Computed values

## A15 wolfram, under uniaxial strain of +1% in the [110] direction
GGA-PBEsol results
lowest zone-centre optic mode frequency (negative when imaginary): 98.38 cm⁻¹

## Hf2PtS5Se (space group P3m1), -1% uniaxial strain along [1-100]
r²SCAN+D3(BJ) results
lowest zone-centre optic mode frequency (negative when imaginary): 20.87 cm⁻¹

## Br6InK2Tl3 (space group #5), biaxially strained by +1% in the (001) plane
r²SCAN results
lowest zone-centre optic mode frequency (negative when imaginary): 16.41 cm⁻¹
mean clamped-ion dielectric constant: 3.865
direction-averaged n(0): 1.966

## In2N4ScY (space group #99), biaxially strained by -2% in the (001) plane
HSE results
lowest zone-centre optic mode frequency (negative when imaginary): 112.7 cm⁻¹

## LaNi4In (space group F-43m)
GGA-PBEsol results
lowest zone-centre optic mode frequency (negative when imaginary): 102.1 cm⁻¹

## MoS5TeV2 (space group #156)
rVV10 results
lowest zone-centre optic mode frequency (negative when imaginary): 19.85 cm⁻¹

## Ga3AlP2As2 (space group Fmm2), +5.4% shear strain between [010] and [001]
GGA-PBEsol results
lowest zone-centre optic mode frequency (negative when imaginary): 88.15 cm⁻¹

## CuHfPd3Zn (space group #160), at the lattice parameters of HfMn3CuZn
PET-OMat-S (machine-learned potential) results
lowest zone-centre optic mode frequency (negative when imaginary): -131.8 cm⁻¹

## NV3 (space group #182), at the lattice parameters of Fe3N
r²SCAN results
lowest zone-centre optic mode frequency (negative when imaginary): -97.71 cm⁻¹

## Ag3AuNi2 (space group #123)
GGA-PBEsol results
lowest zone-centre optic mode frequency (negative when imaginary): 59.08 cm⁻¹

## CsF3K2 (space group #164)
r²SCAN results
lowest zone-centre optic mode frequency (negative when imaginary): 61.24 cm⁻¹
lattice thermal conductivity (κxx + κyy + κzz)/3 at 300 K: 1.535 W/mK
κph(300 K) perpendicular to the c axis: 1.704 W/mK
κL along the c axis at 300 K: 1.198 W/mK
Tr(κL)/3 at 300 K with zero isotopic mass variance: 1.537 W/mK

## Ca3Se2Te (space group P-3m1), at 1 GPa
PET-OMAD-S (machine-learned potential) results
lowest zone-centre optic mode frequency (negative when imaginary): 86.04 cm⁻¹
lattice thermal conductivity (κxx + κyy + κzz)/3 at 300 K: 6.960 W/mK
κph(300 K) perpendicular to the c axis: 7.035 W/mK
κL along the c axis at 300 K: 6.812 W/mK
Tr(κL)/3 at 300 K with zero isotopic mass variance: 7.263 W/mK

## PdCu4 (space group I4/m), +2.25% uniaxial strain along [001], other dimensions held
GGA-PBEsol results
lowest zone-centre optic mode frequency (negative when imaginary): 143.3 cm⁻¹

## calcium monoaluminate (space group #11), biaxially strained by -1.6% in the (001) plane
r²SCAN results
lowest zone-centre optic mode frequency (negative when imaginary): 168.4 cm⁻¹

## RhLiCu4 (space group F-43m)
PET-MAD-S 1.6 (machine-learned potential) results
lowest zone-centre optic mode frequency (negative when imaginary): 47.23 cm⁻¹

## AgCdCuSiTe4 (space group #82), biaxially strained by +1% in the (110) plane
GGA-PBEsol results
lowest zone-centre optic mode frequency (negative when imaginary): 33.96 cm⁻¹